Calculated properties

Formula, Theory, Result
Pd(111) surface under +1% strain at 150 °C, RPBE harmonic vibrations, M-CO stretch of top-site CO 448 cm-1
"Ir3Os/Ir(111) at +2% strain, 200 °C", RPBE harmonic vibrations, M-CO stretch of top-site CO 489 cm-1; ν(C–O) of atop CO 2013 cm-1